Ba3Sb2O3 [#186] by an optimally tuned hybrid (PBE-based) → tuned short-range Fock exchange fraction α 28.8 %, quadratic spread of the Wannier function used to tune the functional 7.04 Å²
Sr2NiCoO6 [#164] by r²SCAN+U → max. atomic moment 0.99 μ_B, Js 0.00 T, energetic preference for ferromagnetism over the lowest-lying alternative ordering -1 meV per magnetic atom